Calculations on the (010) surface of Te (P212121) (12.7 Å film) with WC yield an ionisation energy of 4.58 eV. Experiment gives Te (P3121) an ionisation energy of 4.9 eV (sum of gap and electron affinity).
With LDA+U, we obtain for V substituting for Si in tetragonal SiS2 (I-42d) (1 in 8) a calculated largest gap near E_F of 1.099 eV and a calculated E_LUMO − E_HOMO of 1.099 eV.
With SevenNet-l3i5 (machine-learned potential), we obtain for gallium(II) oxide(010) (Immm) (slab thickness = 6.0 Å) a γ_surf of 0.32 J m⁻².
With r2SCAN+rVV10, we obtain for a substitutional manganese impurity at the nickel site in ZrNiInSe3 (Cmcm) (on 1 of 6 sublattice sites) a largest single-site spin moment (m_max) of 4.107 μ_B.
Calculations on L12 MnPd3(111) (slab thickness = 11.1 Å) with r2SCAN meta-GGA yield a total magnetic moment per atom of 1.26 μB per atom.
Calculations on Rb2Cu2Mn2TeS3 (C2) with PET-OMat-S (machine-learned potential) (remark: not the ground state) yield a bulk modulus B of 26 GPa.
With BEEF-vdW, we obtain for Mg3AuZn2(110) (P4/mmm) (slab thickness = 7.0 Å) a calculated E_gap of 0.00 eV.
Calculations on V substituting for Ti in HfTiMn4 (F-43m) (1 in 4) with GGA-PBEsol yield a substitution energy of 0.72 eV.
Calculations on a substitutional silver impurity at the gold site in Au2In3 (P-3m1) (25% Ag doping) with vdW-DF3-opt2 yield a near-Fermi-level density of states (DOS, window half-width ≈ 0.4 eV) of 0.379 states/eV per atom.
Calculations on a neutral Sb vacancy in Ca2Pd3Sb2 (C2/m) (28-atom cell) with PBEsol+DMFT yield a maximum dynamically screened moment of a d shell in the paramagnetic state of 0.015 μ_B and a largest instantaneous d-electron local moment of 0.617 μ_B.
Calculations on a neutral niobium vacancy defect in Zr2NbCN2 (I4/mmm) (supercell size: 30 atoms, reference: pure elements) with GGA-PBEsol yield a defect formation energy of 3.90 eV.
Calculations on a two-dimensional crystal of ScIn2Se4 (R-3m) (number of layers: 1) with DFT-LDA yield a work function Φ of 4.24 eV.
Calculations on a substitutional lanthanum impurity at the barium site in BaCu4O4 (P4/nbm) (on 1 of 4 sublattice sites) with r2SCAN meta-GGA yield a unit-cell edge length a of 6.300 Å, a c-axis length of 6.451 Å, an average bond length at the dopant site (8 nearest neighbors) of 2.551 Å and a volume change per atom of -3.942 %.
With r2SCAN meta-GGA, we obtain for a substitutional arsenic impurity at the bismuth site (site 1 of 2) in monoclinic barium bismuth oxide (C2/m) (25% As doping) (remark: doubtful) a calculated largest gap near E_F of 1.254 eV.
With MACE-MPA-0 (machine-learned potential), we obtain for Y3Pt2Ni (P21/m) a bulk modulus B of 92 GPa.
Calculations on a (001) thin film of MoCo2 (approximately 8 Å in thickness, {0001}-oriented in the parent hexagonal frame, ruthenium in place of the outermost cobalt) with r2SCAN meta-GGA yield a near-Fermi-level density of states (DOS, window half-width ≈ 0.2 eV) of 1.009 states/eV per atom.
Calculations on Zr2Co2Sn(110) (Cmmm) (slab thickness = 11.2 Å) with v2-sregTM yield a work function Φ of 3.70 eV.
Calculations on LaSc2Ga2(100) (I4/mmm) (slab thickness = 4.4 Å) with r2SCAN meta-GGA yield a near-Fermi-level density of states (DOS, window half-width ≈ 0.2 eV) of 1.123 states/eV per atom.
Calculations on a neutral Sb vacancy in Ga2Al3P3Sb2 (Imm2) (30-atom cell, from the pure elements) with MACE-MPA-0 (machine-learned potential) yield a defect formation energy of 2.36 eV.
Calculations on Mn8Al7As (Fd-3m) (far pair) with HSE06 hybrid DFT yield a near-Fermi-level density of states (DOS, window half-width ≈ 0.4 eV) of 0.384 states/eV per atom, a spin polarization near E_F of -50.27 %, a total spin magnetic moment of the cell of 57.66 μ_B and a largest single-site spin moment (m_max) of 3.858 μ_B.
With r2SCAN meta-GGA, we obtain for the (100) surface of NaLi2CrO4 (I-42m) (10.0 Å film) a γ_surf of 0.72 J m⁻².
Calculations on Pb4CdS5 (Immm) with HSE06 hybrid DFT yield a unit-cell edge length a of 4.115 Å, a unit-cell parameter b of 5.927 Å, a c-axis length of 20.78 Å, a crystal density of 7.218 g/cc, an average nearest-neighbor distance of 2.847 Å and a minimum atomic pair distance r_min of 2.745 Å.
With r2SCAN meta-GGA, we obtain for a substitutional cobalt impurity at the calcium site in CaV2O5 (P21/m) (on 1 of 4 sublattice sites) a total spin magnetic moment of the cell of 3 μ_B and a largest single-site spin moment (m_max) of 2.497 μ_B.
With OFR2, we obtain for a neutral silicon-on-platinum antisite defect (10-fold site) in Ca2Pt6Si3 (P31m) (supercell size: 33 atoms, reference: pure elements) (remark: doubtful: it includes the strain energy of another functional's geometry) a defect formation energy of 0.63 eV.